Computed values

Formula; Symmetry; Method; Result
Ca2Ag4Ga3Al; P-4m2; r2SCAN meta-GGA; resistivity times mean free path along worst axis 13.7 ×10⁻¹⁶ Ω m²
C4H8AgNO4S2; P21/c; r²SCAN+rVV10; formation energy -0.28 eV per atom